Formula & Symmetry & Theory & E_form [eV atom⁻¹] \\
\hline
monoclinic Ga5Te6 & C2/m & GGA-PBEsol & -0.21 \\